DFT results

Calculations on Mg₂HgSeTe₂ (#8) (fixed Cd₂HgSeTe₂ cell) with MACE-MPA-0 (machine-learned potential) yield a lowest q = 0 optical phonon frequency ν_opt (minus sign if imaginary) of 37.98 cm^-1.
Calculations on intermetallic V₃Cr (#123) with HSE06 yield a lowest q = 0 optical phonon frequency ν_opt (minus sign if imaginary) of 90.34 cm^-1.
With PET-OMAD-S (machine-learned potential), we obtain for Cd₅ZnSeS₃Te₂ (#8) ((010)-plane biaxial strain: -3%) a lowest q = 0 optical phonon frequency ν_opt (minus sign if imaginary) of 30.38 cm^-1.
Calculations on Sn₆S₅Se (#164) with r²SCAN yield a lowest q = 0 optical phonon frequency ν_opt (minus sign if imaginary) of -69.27 cm^-1.